Computed values

r2SCAN+rVV10 run on RbCdCl2F (P4/mmm) finished: conduction-band effective mass parallel to the ab plane = 0.31 m₀, effective mass of electrons along the crystallographic c axis = 0.44 m₀